Q: What does r²SCAN give for Mg at the hcp Ru Σ7 (21$\bar{3}$0)[0001] symmetric tilt GB (substitutional at a Ru site 2.7 Å from the GB plane, one solute per 0.61 nm²) (remark: this method missed its lab check)?
A: The E$_{seg}$ relative to a substitutional site in bulk Ru (negative if bound) is -0.87 eV.